Computed values

Calculations on In2GaPAs2 in P3m1 with PET-OMat-S (machine-learned potential) yield a C44 of 24.99 GPa, a Poisson's ratio (Hill) of 0.271, a hardness (Vickers, empirical estimate) of 4.303 GPa, a polycrystalline P-wave velocity of 4.269 km/s, a polycrystalline transverse sound velocity of 2.391 km/s and a Debye temperature from elastic wave velocities of 265.2 K.
Calculations on rhombohedral AlBaCuPd in #160 with PBEsol yield a C44 of -3.86 GPa, a Drude plasma energy ħω_p averaged over directions of 4.616 eV, a basal-plane Drude plasma energy ħω_p of 5.419 eV, an unscreened plasma frequency along c of 2.280 eV, an orientationally averaged ρλ figure of merit of 15.64 10⁻¹⁶ Ω m² and a ρλ perpendicular to the c-axis of 11.92 10⁻¹⁶ Ω m².
Calculations on tetragonal Hg₃La₂Sr in #123 with PET-OMAD-S (machine-learned potential) yield a C44 of 23.89 GPa, a Poisson's ratio (Hill) of 0.352, a polycrystalline P-wave velocity of 2.700 km/s, a polycrystalline transverse sound velocity of 1.291 km/s and a Debye temperature from elastic wave velocities of 141.0 K.
With PBEsol, we obtain for tetragonal AgMgSn in #107 a C44 of 6.06 GPa, a Drude plasma energy ħω_p averaged over directions of 8.170 eV, a basal-plane Drude plasma energy ħω_p of 8.461 eV, an unscreened plasma frequency along c of 7.555 eV, an orientationally averaged ρλ figure of merit of 9.161 10⁻¹⁶ Ω m² and a ρλ perpendicular to the c-axis of 8.827 10⁻¹⁶ Ω m².
With PBEsol, we obtain for trigonal BaCu₂SrZn₂ in #164 a C44 of 13.77 GPa, a Drude plasma energy ħω_p averaged over directions of 4.674 eV, a basal-plane Drude plasma energy ħω_p of 5.249 eV, an unscreened plasma frequency along c of 3.230 eV, an orientationally averaged ρλ figure of merit of 15.93 10⁻¹⁶ Ω m² and a ρλ perpendicular to the c-axis of 13.52 10⁻¹⁶ Ω m².
Calculations on rhombohedral AgF₂Rb in #166 with SevenNet-l3i5 (machine-learned potential) yield a C44 of 2.09 GPa, a Poisson's ratio (Hill) of 0.375, a polycrystalline P-wave velocity of 2.407 km/s, a polycrystalline transverse sound velocity of 1.075 km/s and a Debye temperature from elastic wave velocities of 119.7 K.
Calculations on Sn2GeSSe5 in P3m1 with PET-MAD-S 1.6+D3(BJ) (machine-learned potential) yield a C44 of 9.16 GPa and a Poisson's ratio (Hill) of 0.296.
Calculations on hexagonal CuIn₃IrTi₃ in #174 with PET-MAD-S 1.6 (machine-learned potential) yield a C44 of 73.73 GPa, a Poisson's ratio (Hill) of 0.275, a polycrystalline P-wave velocity of 4.567 km/s, a polycrystalline transverse sound velocity of 2.543 km/s and a Debye temperature from elastic wave velocities of 324.8 K.
With CHGNet 0.3.0+D3(BJ) (machine-learned potential), we obtain for rhombohedral FeKLu₂O₆ in #148 a C44 of 26.36 GPa, a Poisson's ratio (Hill) of 0.312, a polycrystalline P-wave velocity of 4.324 km/s, a polycrystalline transverse sound velocity of 2.261 km/s and a Debye temperature from elastic wave velocities of 314.1 K.
With PET-OMat-S (machine-learned potential), we obtain for tetragonal BeHgTe₄Zn₂ in #82 a C44 of 29.52 GPa, a Poisson's ratio (Hill) of 0.283, a polycrystalline P-wave velocity of 3.476 km/s, a polycrystalline transverse sound velocity of 1.913 km/s and a Debye temperature from elastic wave velocities of 206.0 K.
Calculations on GaSb3N3As in P3m1 with PET-OMAD-S (machine-learned potential) (remark: doubtful: the cell is unstable against strain in DFT) yield a C44 of 25.51 GPa, a Poisson's ratio (Hill) of 0.309, a polycrystalline P-wave velocity of 3.680 km/s, a polycrystalline transverse sound velocity of 1.933 km/s and a Debye temperature from elastic wave velocities of 242.0 K.
With PBEsol, we obtain for trigonal BaCdO₂ in #152 a C44 of 17.04 GPa, a highest Γ-point phonon frequency of the simulation cell of 538.3 cm⁻¹, a Poisson's ratio (Hill) of 0.393, a polycrystalline P-wave velocity of 4.030 km/s, a polycrystalline transverse sound velocity of 1.692 km/s and a Debye temperature from elastic wave velocities of 212.8 K.
With PET-OMat-S (machine-learned potential), we obtain for tetragonal CoFeSi₄ in #97 a C44 of 85.37 GPa, a highest Γ-point phonon frequency of the simulation cell of 410.9 cm⁻¹, a Poisson's ratio (Hill) of 0.277, a polycrystalline P-wave velocity of 7.494 km/s, a polycrystalline transverse sound velocity of 4.165 km/s and a Debye temperature from elastic wave velocities of 598.8 K.
With PET-MAD-S 1.6 (machine-learned potential), we obtain for InPt2Te3 in P-3m1 a C44 of 26.50 GPa, a Poisson's ratio (Hill) of 0.251, a polycrystalline P-wave velocity of 2.491 km/s, a polycrystalline transverse sound velocity of 1.436 km/s and a Debye temperature from elastic wave velocities of 162.8 K.
With LDA, we obtain for NbNiSn in F-43m a C44 of 67.34 GPa, a Poisson's ratio (Hill) of 0.311, a polycrystalline P-wave velocity of 5.508 km/s, a polycrystalline transverse sound velocity of 2.884 km/s and a Debye temperature from elastic wave velocities of 373.5 K.
Calculations on rhombohedral C₃GeSi₁₀ in #160 with MACE-MPA-0 (machine-learned potential) yield a C44 of 40.49 GPa, a Poisson's ratio (Hill) of 0.307, a hardness (Vickers, empirical estimate) of 5.679 GPa, a polycrystalline P-wave velocity of 6.918 km/s, a polycrystalline transverse sound velocity of 3.650 km/s and a Debye temperature from elastic wave velocities of 478.5 K.
With PET-OMat-S (machine-learned potential), we obtain for tetragonal CdLiPTe₄ in #82 a C44 of 3.35 GPa, a Poisson's ratio (Hill) of 0.347, a polycrystalline P-wave velocity of 2.225 km/s, a polycrystalline transverse sound velocity of 1.075 km/s and a Debye temperature from elastic wave velocities of 109.6 K.
Calculations on tetragonal Al₄As₂PSb in #115 with PET-OMat-S (machine-learned potential) yield a C44 of 46.95 GPa, a Poisson's ratio (Hill) of 0.262, a hardness (Vickers, empirical estimate) of 5.553 GPa, a polycrystalline P-wave velocity of 5.707 km/s, a polycrystalline transverse sound velocity of 3.243 km/s and a Debye temperature from elastic wave velocities of 370.2 K.
Calculations on SbInSe2 in Cm with PBEsol (remark: doubtful: it relaxed to a cell whose proportions differ from the given one's by over 8%) yield a C44 of 16.80 GPa, a Poisson's ratio (Hill) of 0.301, a polycrystalline P-wave velocity of 3.035 km/s, a polycrystalline transverse sound velocity of 1.620 km/s and a Debye temperature from elastic wave velocities of 179.7 K.